Crystal & Functional & Remark & Result \\
\hline
O-vacancy defect in an a-In-Zn-O film composition of In:Zn = 1:5 (atomic) & HISS & a learned potential made the glass; not checked against measurements; some of its traps are shallow in r2SCAN, and may ionise in a larger cell & standard deviation over samples of the +2/0 occupancy level, each charge at its most stable site 0.21 eV \\
interstitial H in amorphous In-Ga oxide (In:Ga = 1:2) & HISS & a learned potential made the glass; not checked against measurements & inter-sample SD of the (+1/-1) defect transition level from each charge state's minimum-energy site (non-hydride configurations excluded at q = -1) 0.10 eV; standard deviation over samples of the +1/-1 occupancy level, each charge at its most stable site 0.14 eV \\
hydrogen interstitial (H_i) in a-InGaZnO$_4$ quenched at a rate of 270 K/ps & HISS & a learned potential made the glass; not checked against measurements; some of its traps are shallow in r2SCAN, and may ionise in a larger cell & standard deviation over samples of the +1/-1 occupancy level, each charge at its most stable site 0.29 eV \\
H_i defect in amorphous In-Ga oxide, cation ratio In:Ga = 3:1 & HISS & a learned potential made the glass; not checked against measurements; some of its traps are shallow in r2SCAN, and may ionise in a larger cell & standard deviation over samples of the +1/-1 occupancy level, each charge at its most stable site 0.13 eV \\
V_O defect in amorphous In-Ga-Zn oxide, In/Ga/Zn = 1/2/1 & HISS & a learned potential made the glass; not checked against measurements & standard deviation over samples of the +2/0 occupancy level, each charge at its most stable site 0.21 eV \\
an O vacancy in amorphous In-Zn oxide (In:Zn = 5:1) & HSE06 (relaxed in HSE06) & a learned potential made the glass; not checked against measurements; the RPA puts such levels lower in energy; some of its traps are shallow in r2SCAN, and may ionise in a larger cell & standard deviation over samples of the +2/0 occupancy level, each charge at its most stable site 0.15 eV \\
V_O defect in amorphous In-Ga-Zn oxide, In/Ga/Zn = 1/4/1 & DFT (r2SCAN) & a learned potential made the glass; not checked against measurements; the RPA puts such levels lower in energy & standard deviation over samples of the +2/0 occupancy level, each charge at its most stable site 0.19 eV \\
O-vacancy defect in an a-Ga-Zn-O film composition of Ga:Zn = 1:2 (atomic) & HISS & a learned potential made the glass; not checked against measurements & standard deviation over samples of the +2/0 occupancy level, each charge at its most stable site 0.24 eV \\
H_i in a-In-Ga-Zn-O (In:Ga:Zn = 4:1:1) & DD-PBE0 & a learned potential made the glass; not checked against measurements & inter-sample SD of the (+1/-1) defect transition level from each charge state's minimum-energy site (non-hydride configurations excluded at q = -1) 0.19 eV \\
H_i in a-In-Ga-Zn-O (In:Ga:Zn = 2:3:1) & DD-PBE0 & a learned potential made the glass; not checked against measurements; some of its traps are shallow in r2SCAN, and may ionise in a larger cell & standard deviation over samples of the +1/-1 occupancy level, each charge at its most stable site 0.19 eV \\
V_O defect in amorphous In-Ga-Zn oxide, In/Ga/Zn = 1/1/2 & HSE06 (relaxed in HSE06) & a learned potential made the glass; not checked against measurements; the RPA puts such levels lower in energy & standard deviation over samples of the +2/0 occupancy level, each charge at its most stable site 0.15 eV \\
H_i in a-In-Ga-Zn-O (In:Ga:Zn = 2:1:3) & DFT (r2SCAN) & a learned potential made the glass; not checked against measurements; the RPA puts such levels lower in energy & inter-sample SD of the (+1/-1) defect transition level from each charge state's minimum-energy site (non-hydride configurations excluded at q = -1) 0.12 eV \\